According to PBEsol, from the optical spectrum, GaInMg5 (space group P4/mmm) (wavelength: 250, thickness: 10) has a plasma energy of the free electrons of 5.31 eV. According to r2SCAN+rVV10, Yb3Mg (space group Pm-3m) has a formation energy of -0.03 eV per atom.